Formula, Space group, Method, Result
trigonal Cd₃S₂Se, P3m1, DFT (r2SCAN), formation energy from the elements -0.80 eV atom⁻¹
orthorhombic FeCoB₂, Pmn2₁, DFT-PBEsol, a-axis length 2.985 Å; unit cell dimension b 5.215 Å; unit-cell parameter c 3.924 Å; density 7.415 g/cm3; ⟨d_NN⟩ 1.952 Å